First-principles data

| formula | space group | method | density [g/cm3] | energy above the lowest-energy combination of other phases [meV per atom] | energy of cohesion [eV per atom] | DOS(EF) [per eV per atom] |
|---|---|---|---|---|---|---|
| Ti2CS2 | P-3m1, No. 164 | r²SCAN | 3.63 | 182 | 5.79 | 0.23 |
| Ta4Tc | I4/m, No. 87 | r²SCAN | 15.88 | 17 | 7.87 | 0.76 |